Compound  Space group  Case  Functional  Remark  Mean electron effective mass [m_e]
cubic RaCaScNbO6  F-43m, no. 216  -  PBEsol  doubtful  0.62
tetragonal ordered Hg0.2Mg0.8S  I-4, no. 82  +4.5% uniaxial strain along [110]  PBEsol  -  0.25
C8H7ClO2Ru  P-1  +2% biaxial strain in the (001) plane  HSE06+D3(BJ)  -  3.01
triclinic C14H12O8S4  P-1, no. 2  +1% uniaxial strain along [001]  r2SCAN+D4  -  3.19
tetragonal K2LaNb5O15 (potassium lanthanum niobium oxide)  P4/mbm, no. 127  -1.2% biaxial strain in the (001) plane  HSE06  -  0.71
orthorhombic nickel selenite (NiSeO3)  Pnma, no. 62  -4.5% biaxial strain in the (001) plane  PBEsol  not the ground state; doubtful  3.67
rhombohedral YRhH6 (yttrium rhodium hydride)  R-3m, no. 166  -  MS2  -  0.60
hexagonal ordered Mg0.5Cd0.5Cl  P6_3/mmc, no. 194  -  LDA  doubtful: the gap is so narrow that the bands may be inverted  0.17